DFT results

According to PBE+D3, tetragonal In2GaAs3 (space group #119) (-1.5% biaxial strain parallel to (001)) has a calculated energy gap of 0.00 eV. At the r2SCAN meta-GGA level, tetragonal ordered W0.5Mo0.5O3 (space group #99) shows a ΔE_f of -2.18 eV per atom. At the PBE+D3(BJ) level, tetragonal Ge2CO2 (space group #119) shows a calculated minimum direct band gap of 1.425 eV. According to DFT (PBEsol), hexagonal Cu5Sn3 (space group #187) has a calculated energy gap of 0.00 eV. According to DFT (PBE), cubic LAO (+1.6% biaxial strain parallel to (001)) (remark: doubtful) has an orientationally averaged effective hole mass (harmonic average) of 0.924 m_e. According to SevenNet-l3i5 (machine-learned potential), BeY2As2Te (space group P-6m2) (remark: doubtful: the cell is unstable against strain in DFT) has an elastic constant C11 of 73.76 GPa, an elastic constant C12 of 33.04 GPa, an elastic constant C13 of 43.37 GPa, an elastic constant C33 of 126.3 GPa and an elastic constant C44 of -13.23 GPa. At the r2SCAN meta-GGA level, CaMg4Sc (space group R3m) shows a DOS near E_F (about ±0.4 eV) of 0.794 states/eV per atom. According to r2SCAN meta-GGA, trigonal ordered Hg0.5Zn0.5S (space group #156) has an electron band mass of 0.10 m_e.